DFT results

MgBePb2P4 (I-4) | SevenNet-0 (machine-learned potential) | cell volume per atom: 24.6 Å³/atom
HgZn<sub>2</sub>SSe<sub>2</sub>(010) surface (No. 44), 4.0 Å film | HISS (remark: doubtful: it includes the strain energy of another functional's geometry) | specific surface energy: 0.26 J/m^2
BeZn<sub>8</sub>Te<sub>9</sub> (beryllium zinc telluride) (No. 8), middle pair | GGA-PBEsol | defect–defect interaction energy (negative if attractive): -0.047 eV
Ni<sub>2</sub>AuSn<sub>4</sub> intermetallic (No. 166), Cd<sub>Au</sub>, 1 in 4 | HSEsol | DOS within ~0.4 eV of E<sub>F</sub>: 0.297 states/eV per atom
AuSn<sub>5</sub>P<sub>4</sub> (gold tin phosphide) (No. 139), (001) surface, 13.8 Å film | GGA-PBEsol | specific surface energy: 0.47 J/m^2
IrRh3 (Pmmm), neutral Rh-on-Ir antisite, 32-atom cell, Ir-rich | r2SCAN+D3(BJ)-ATM | formation enthalpy: 0.06 eV
M-type lutetium tantalate (No. 15), Ni<sub>Ta</sub>, 1 in 4 | HSE | substitutional energy: 11.45 eV
orthorhombic cadmium diphosphide, Br<sub>P</sub> (site 2 of 2), 1 in 16 | GGA-PBEsol | substitutional energy: 0.30 eV
Nb<sub>2</sub>Pt<sub>3</sub> intermetallic (No. 12), Au<sub>Pt</sub> (next to 8 Nb and 4 Pt), 1 in 21 | r²SCAN | substitutional energy: 1.04 eV
strontium iodide (No. 166), ultrathin sheet, 3 layers | LDA | ionisation energy: 6.69 eV
La2Pd6P, (0001) film, about 11 Å thick (on the ordered crystal's own axes), with Pt for the outermost Pd | HSEsol (remark: doubtful: this k-mesh is coarse for a metal) | electron work function: 4.44 eV
YHf<sub>2</sub>Rh<sub>3</sub> intermetallic (No. 123), (110) surface, 9.1 Å film | HSE | electron work function: 3.87 eV
ScAl2N3 (P3m1), neutral Sc vacancy (site 2 of 2), 48-atom cell, from the pure elements | optPBE-vdW (remark: doubtful) | formation enthalpy: 9.38 eV
Ca<sub>4</sub>Sb<sub>2</sub>S (No. 122), V<sub>Sb</sub>[0], 28-atom cell | GAM | computed largest E<sub>g</sub> near the Fermi energy: 0.658 eV | computed HOMO-LUMO gap: 0.000 eV
Ag<sub>2</sub>Cu intermetallic (No. 164), Pb<sub>Ag</sub> (site 2 of 3), 1 in 24 | r²SCAN (remark: doubtful) | substitutional energy: 0.64 eV
Sc<sub>6</sub>Zn<sub>5</sub>Si (scandium zinc silicide) (No. 65), (010) surface, 14.0 Å film | r²SCAN | DOS within ~0.2 eV of E<sub>F</sub>: 0.858 states/eV per atom